Computed values

Compound, Space group, System, Functional, Remark, Result
(110) Zn3Ca2Sr surface, P4/mmm, 7.8 Å thick film, vdW-DF3-opt2, -, density of states within about 0.2 eV of the Fermi energy 0.899 states/eV per atom
(0001) Ir3La8 surface, R-3, 8.1 Å thick film, GGA-PBEsol, -, density of states within about 0.2 eV of the Fermi energy 1.052 states/eV per atom
(010) GaNiV4 surface, Cmmm, 18.6 Å thick film, HSE, -, density of states within about 0.2 eV of the Fermi energy 0.641 states/eV per atom
TiFe2Al, Fm-3m, "(110) surface, 4.1 Å film", r²SCAN, doubtful, density of states within about 0.2 eV of the Fermi energy 0.680 states/eV per atom; spin polarization near E_F -61.77 %; maximum local spin moment 2.400 Bohr magnetons
Ta5W4Zn, -, "(101) film, about 13 Å thick ({510} on the underlying cubic axes), with Hf for the outermost Ta", vdW-DF3-opt2, -, density of states within about 0.2 eV of the Fermi energy 0.738 states/eV per atom
(11-20) Ca6Ba surface, R-3, 8.2 Å thick film, r²SCAN, -, density of states within about 0.2 eV of the Fermi energy 1.430 states/eV per atom
(110) Sn2ZnAg6 surface, Immm, 8.5 Å thick film, r²SCAN, doubtful, density of states within about 0.2 eV of the Fermi energy 0.328 states/eV per atom
(110) TiZr4N5 surface, I4/m, 10.0 Å thick film, HSE, -, density of states within about 0.2 eV of the Fermi energy 0.299 states/eV per atom
(10-10) Pd6Ge2As surface, P-62m, 17.8 Å thick film, r²SCAN, -, density of states within about 0.2 eV of the Fermi energy 0.237 states/eV per atom
WRu3CoSi5, P4mm, "(110) surface, 6.2 Å film", r2SCAN+rVV10, -, density of states within about 0.2 eV of the Fermi energy 0.572 states/eV per atom
AlZnCuPd, P4mm, -, TASK, -, density of states within about 0.2 eV of the Fermi energy 0.252 states/eV per atom; mean Fermi speed 11.46 10⁵ m/s
NiRuHfSi2, I-4m2, -, DFT-LDA, -, density of states within about 0.2 eV of the Fermi energy 0.478 states/eV per atom
(001) GaNb surface, I41/amd, 4.9 Å thick film, r2SCAN+D3(BJ)-ATM, -, density of states within about 0.2 eV of the Fermi energy 0.334 states/eV per atom
(101) CoTa4P surface, P4/mcc, 3.8 Å thick film, r2SCAN+rVV10, -, density of states within about 0.2 eV of the Fermi energy 0.921 states/eV per atom
(010) ZnLa2Si surface, P21/m, 8.2 Å thick film, r2SCAN+SOC, -, density of states within about 0.2 eV of the Fermi energy 0.935 states/eV per atom
(100) Cr4Mo surface, I4/m, 9.7 Å thick film, r2SCAN+rVV10, -, density of states within about 0.2 eV of the Fermi energy 0.855 states/eV per atom
VTe5, Cmcm, "ultrathin sheet, 2 ML", GGA-PBEsol, -, density of states within about 0.2 eV of the Fermi energy 0.244 states/eV per atom; maximum local spin moment 1.173 Bohr magnetons
La2Cu6P3, P-62m, "(10-10) surface, 6.2 Å film", r2SCAN+SOC, -, density of states within about 0.2 eV of the Fermi energy 0.330 states/eV per atom
(101) GaCoZr4 surface, P4/mcc, 4.1 Å thick film, r2SCAN+SOC, -, density of states within about 0.2 eV of the Fermi energy 1.102 states/eV per atom
InZn2Mg3, -, "(110)-oriented film, about 9 Å thick, orientation given in the ordered crystal's axes, with silver in place of the outermost magnesium", GGA-PBEsol, doubtful, density of states within about 0.2 eV of the Fermi energy 0.428 states/eV per atom
Al2GaCo3, P4/mmm, -, PBEsol+SOC, -, density of states within about 0.2 eV of the Fermi energy 0.561 states/eV per atom
Al6Cu3Ir, -, "(11-20)-oriented film, ≈8 Å thick, Al → Ti substitution at the outermost Al sites", GGA-PBEsol, -, density of states within about 0.2 eV of the Fermi energy 0.879 states/eV per atom; spin polarization near E_F 3.10 %; maximum local spin moment 0.478 Bohr magnetons
In4AsSb3, C2/m, "(010) surface, 6.2 Å film", HSE, doubtful, density of states within about 0.2 eV of the Fermi energy 0.455 states/eV per atom
In3Ir2TiZr2, Amm2, -, r2SCAN+SOC, -, density of states within about 0.2 eV of the Fermi energy 0.327 states/eV per atom